compound; symmetry; system; functional; remark; result
ScRhPtSn; I-4m2, no. 119; -; PBEsol+DMFT; -; "largest lasting moment of a d shell in the paramagnet 0.069 μB; largest instantaneous moment of a d shell 1.161 μB; mass enhancement of the quasiparticles 1.054"
MoTiSi3C5; P3m1, no. 156; -; PBEsol+DMFT; -; "largest lasting moment of a d shell in the paramagnet 0.180 μB; largest instantaneous moment of a d shell 1.759 μB; mass enhancement of the quasiparticles 1.110"
Mg2VTaN4; P2/m, no. 10; -; PBEsol+DMFT; -; "largest lasting moment of a d shell in the paramagnet 1.451 μB; largest instantaneous moment of a d shell 2.056 μB; mass enhancement of the quasiparticles 3.361"
VNb; P4/nmm, no. 129; -; PBEsol+DMFT; -; "largest lasting moment of a d shell in the paramagnet 0.405 μB; largest instantaneous moment of a d shell 1.926 μB; mass enhancement of the quasiparticles 1.295"
Ta2Ti2CN3; Pm; on the lattice of Ta2W2CN3; PBEsol+DMFT; -; "largest lasting moment of a d shell in the paramagnet 0.198 μB; largest instantaneous moment of a d shell 1.455 μB; mass enhancement of the quasiparticles 1.164"
CoNi3Cu8; P-3m1, no. 164; -; PBEsol+DMFT; -; "largest lasting moment of a d shell in the paramagnet 1.209 μB; largest instantaneous moment of a d shell 1.697 μB; mass enhancement of the quasiparticles 2.561"
Fe2Si; P-3m1, no. 164; -; PBEsol+DMFT; -; "largest lasting moment of a d shell in the paramagnet 2.295 μB; largest instantaneous moment of a d shell 2.569 μB"
LaNiZnGe; R3m; -; PBEsol+DMFT; -; "largest lasting moment of a d shell in the paramagnet 0.036 μB; largest instantaneous moment of a d shell 0.952 μB; mass enhancement of the quasiparticles 1.101"
RuPb2; I4/mcm; -; PBEsol+DMFT; -; "largest lasting moment of a d shell in the paramagnet 0.210 μB; largest instantaneous moment of a d shell 1.502 μB; mass enhancement of the quasiparticles 1.217"
Y4Fe4BC3; I4mm; -; PBEsol+DMFT; -; "largest lasting moment of a d shell in the paramagnet 0.266 μB; largest instantaneous moment of a d shell 1.716 μB; mass enhancement of the quasiparticles 1.235"
ordered Hf1.5Ti0.5Sn; Fmm2, no. 42; -; PBEsol+DMFT; -; "largest lasting moment of a d shell in the paramagnet 0.117 μB; largest instantaneous moment of a d shell 1.652 μB; mass enhancement of the quasiparticles 1.076"
W2RuPt; Pmmm; -; PBEsol+DMFT; -; "largest lasting moment of a d shell in the paramagnet 0.037 μB; largest instantaneous moment of a d shell 1.515 μB; mass enhancement of the quasiparticles 1.034"
HfTiZn4Al2; P-6m2, no. 187; -; PBEsol+DMFT; -; "largest lasting moment of a d shell in the paramagnet 0.497 μB; largest instantaneous moment of a d shell 1.807 μB; mass enhancement of the quasiparticles 1.221"
B2 MnPd; Pm-3m, no. 221; (001) in-plane biaxial strain of -2.4%; PBEsol+DMFT; not the ground state; "largest lasting moment of a d shell in the paramagnet 3.991 μB; largest instantaneous moment of a d shell 4.066 μB"
WMoSi2; P21/m; -; PBEsol+DMFT; -; "largest lasting moment of a d shell in the paramagnet 0.055 μB; largest instantaneous moment of a d shell 1.693 μB; mass enhancement of the quasiparticles 1.044"
TiPtZn; Cmcm, no. 63; -; PBEsol+DMFT; -; "largest lasting moment of a d shell in the paramagnet 0.103 μB; largest instantaneous moment of a d shell 1.624 μB; mass enhancement of the quasiparticles 1.148"
CoInO4; P21/c; -; PBEsol+DMFT; -; "largest lasting moment of a d shell in the paramagnet 1.777 μB; largest instantaneous moment of a d shell 2.213 μB"
Rh3CuGa2; P-3m1, no. 164; -; PBEsol+DMFT; -; "largest lasting moment of a d shell in the paramagnet 0.080 μB; largest instantaneous moment of a d shell 1.176 μB; mass enhancement of the quasiparticles 1.128"
FeC2; Cmmm, no. 65; cell parameters taken from FeB2; PBEsol+DMFT; -; "largest lasting moment of a d shell in the paramagnet 0.702 μB; largest instantaneous moment of a d shell 1.812 μB; mass enhancement of the quasiparticles 1.953"
BaPd2Sn; R-3m, no. 166; -; PBEsol+DMFT; -; "largest lasting moment of a d shell in the paramagnet 0.015 μB; largest instantaneous moment of a d shell 0.576 μB; mass enhancement of the quasiparticles 1.007"
CrAu5; Cmmm, no. 65; (001) in-plane biaxial strain of -1.5%; PBEsol+DMFT; -; "largest lasting moment of a d shell in the paramagnet 4.464 μB; largest instantaneous moment of a d shell 4.528 μB"
PtPdNi4; F-43m, no. 216; -; PBEsol+DMFT; -; "largest lasting moment of a d shell in the paramagnet 0.544 μB; largest instantaneous moment of a d shell 1.043 μB; mass enhancement of the quasiparticles 2.820"
Ti2Pt; I4/mmm; -; PBEsol+DMFT; -; "largest lasting moment of a d shell in the paramagnet 0.101 μB; largest instantaneous moment of a d shell 1.631 μB; mass enhancement of the quasiparticles 1.131"
Hf2RuSi2; Immm, no. 71; -; PBEsol+DMFT; -; "largest lasting moment of a d shell in the paramagnet 0.063 μB; largest instantaneous moment of a d shell 1.468 μB; mass enhancement of the quasiparticles 1.050"
CrFeCoGa; F-43m, no. 216; cell parameters taken from CrFeCoSi; PBEsol+DMFT; -; "largest lasting moment of a d shell in the paramagnet 2.047 μB; largest instantaneous moment of a d shell 2.430 μB"
Rh2Au3; I4/mmm, no. 139; -; PBEsol+DMFT; -; "largest lasting moment of a d shell in the paramagnet 0.334 μB; largest instantaneous moment of a d shell 1.275 μB; mass enhancement of the quasiparticles 1.371"
MnSnS4; P2/m, no. 10; sheared by +4.5% between the [010] and [001] axes; PBEsol+DMFT; -; "largest lasting moment of a d shell in the paramagnet 3.103 μB; largest instantaneous moment of a d shell 3.342 μB"
Fe3Pb; P63/mmc; -; PBEsol+DMFT; -; "largest lasting moment of a d shell in the paramagnet 2.108 μB; largest instantaneous moment of a d shell 2.502 μB"
Mg2RuAl; P6_3/mmc, no. 194; -; PBEsol+DMFT; -; "largest lasting moment of a d shell in the paramagnet 0.063 μB; largest instantaneous moment of a d shell 1.297 μB; mass enhancement of the quasiparticles 1.083"
CoC2N2S2; C2/m, no. 12; -; PBEsol+DMFT; -; "largest lasting moment of a d shell in the paramagnet 2.778 μB; largest instantaneous moment of a d shell 2.834 μB"
GdCuMnGe2; I-4m2, no. 119; -; PBEsol+DMFT; -; "largest lasting moment of a d shell in the paramagnet 2.944 μB; largest instantaneous moment of a d shell 3.221 μB"
Zr2TaNbGe2; Immm, no. 71; -; PBEsol+DMFT; -; "largest lasting moment of a d shell in the paramagnet 0.000 μB; largest instantaneous moment of a d shell 1.692 μB; mass enhancement of the quasiparticles 1.023"